DFT results

Calculations on an Y substitutional on Si (YSi) in 3C-silicon carbide [F-43m, no. 216] (defect charge +1, spin moment 2 μ_B, concentration 1·10²⁰ cm⁻³, neglecting scattering by free electrons and holes) with PBEsol (partly with r2SCAN force constants) + T-matrix and Boltzmann transport (remark: the same calculation in r2SCAN missed its lab check on dopants that give free carriers; the defect's scattering is probably a little low; leaves out scattering by the defect's spin or reorientation; may not be converged in the phonon mesh; from a small supercell, whose images affect the defect strongly) yield a lattice thermal conductivity at 300 K (with only the defect's force-constant change) of 176 W/(m K).